Calculated properties

r2SCAN+rVV10 run on BiSb7Te12 [C2/m], (001) surface finished: surface energy = 0.2 J/m²
r2SCAN meta-GGA run on AgGa5O8 [F-43m] finished: bulk modulus = 180 GPa
r2SCAN+U run on LiNiVO4 [Imma] finished: density = 4.36 g/cm³, energy above competing phases = -8 meV/atom; vs lab value: LiNiVO4 (spinel, Fd-3m): density = 4.328 g/cm³ (X-ray density)
DFT-LDA run on Y2Be2SiO7 [P-421m] finished: calculated least direct gap = 5.27 eV, calculated band gap with spin-orbit coupling = 5.26 eV
r2SCAN meta-GGA run on ScZr2Sb [P42/mmc], (101) surface finished: surface energy = 1.2 J/m²
r2SCAN meta-GGA run on orthorhombic GdNiZn [No. 62] finished: bulk modulus = 90 GPa
r2SCAN+rVV10 run on triclinic Cd15Hg8PtS8Se16 [No. 1] finished: bulk modulus = 55 GPa
HSE06, as a correction to r2SCAN run on orthorhombic O4SnZr [No. 65], (100) facet finished: electron affinity by HSE06 = 4.65 eV, ionisation energy by HSE06 = 8.54 eV
r2SCAN meta-GGA run on rhombohedral MgO3Pb [No. 148] (remark: without LO-TO splitting) finished: highest zone-center phonon = 571 cm⁻¹
r2SCAN meta-GGA run on Rh5In7 [I4mm] finished: formation energy = -0.4 eV per atom
r2SCAN+rVV10 run on Pd2Se3 [Pmmn] finished: density = 6.31 g/cm³, energy above competing phases = 35 meV/atom, cohesive energy = 3.71 eV/atom
r2SCAN meta-GGA run on cubic O6Sc3Y [No. 206], H at an interstitial site (H_{i}) finished: binding energy of one added H atom = -2.39 eV, volume that one added H atom takes up = 1.8 Å³, change of the cell's net moment with one H atom added = 1 μB
HSE06 hybrid DFT run on tetragonal magnesium cyanamide [No. 122] finished: calculated least direct gap = 5.74 eV
r2SCANh run on Sn7SiO16 [C2] finished: formation energy = -1.9 eV per atom
r2SCAN meta-GGA run on Ba2BiIrO6 [R-3], (0001) surface finished: adsorption energy of H by r2SCAN = -0.92 eV
r2SCAN meta-GGA run on tetragonal HfMg3Rh4 [No. 123], (111) facet finished: surface energy = 2.1 J/m²
r2SCAN meta-GGA run on inverse spinel nickel aluminum oxide [No. 74], (001) facet finished: surface energy = 1.8 J/m²
r2SCAN meta-GGA run on Sc2ZnN [Cmcm] finished: shear modulus = 58 GPa, Young's modulus = 148 GPa
r2SCAN meta-GGA run on hexagonal BeNi3Ti2 [No. 194], (10-11) facet finished: work function = 3.8 eV
vdW-DF3-opt2 run on β-gallium(II) sulfide [No. 194] finished: magnetic moment = 0.0 μB per atom
G0W0@r2SCAN (with r2SCAN's spin-orbit coupling added) run on monoclinic Cs2Mg2Te3 [No. 12] finished: calculated least direct gap by G0W0 with spin-orbit coupling = 3.35 eV, calculated excess of the least direct gap over the band gap by G0W0 with spin-orbit coupling = 0.06 eV
r2SCAN meta-GGA run on rhombohedral Ba3O6Se [No. 148] finished: bulk modulus = 106 GPa
r2SCAN meta-GGA run on tetragonal SnZn2Zr [No. 123] finished: density = 7.80 g/cm³, energy above competing phases = -5 meV/atom, states at Fermi level = 0.26 per eV per atom
r2SCAN meta-GGA run on trigonal CHf6 [No. 162], Os in dilute solid solution finished: heat of solution of Os = 0.72 eV, heat of solution of Os at saturation = 2.26 eV, change of volume by one atom of Os = -11.3 Å³